Computed values

Calculations on triclinic La<sub>3</sub>CI<sub>5</sub> (No. 2) with r²SCAN+SOC yield an electronic band gap at the r2SCAN+SOC level of 0.24 eV.